Simulation summary

Formula  Space group  System  experimental value  Method  Result
hexagonal La2Pd2SnAs  P-6m2  fixed La2Pd2GeAs cell  -  HSE06  calculated energy gap 0.0 eV
orthorhombic V3Ti  Cmmm  -  -  HSE06  average volume per atom 14 Å3/atom
cubic copper monoiodide  F-43m  fixed CuAt cell  unstrained CuI (F-43m): band gap = 2.95 eV (298 K)  LAK  calculated energy gap 1.4 eV
YTe2  P4/nmm  -  -  HSE06  calculated energy gap 0.0 eV
SrSiN2  I-42d  -  -  WC  conduction-band effective mass 1.04 m_0
trigonal potassium chlorostannate  P-3m1  -  -  HSE06  calculated energy gap 4.1 eV
Pb2ZnO2Cl2  C2/m  -  -  BEEF-vdW  incompressibility 27 GPa
cubic Mg4TeSe3  P-43m  -  -  r2SCAN  incompressibility 47 GPa